With RPA@r2SCAN, we obtain for Zr$_2$Pd$_4$HgAu in Cmmm an enthalpy of mixing ΔH$_{mix}$ from the I4/mmm end members ZrPd$_2$Au and ZrPd$_2$Hg of -9.218 meV atom⁻¹.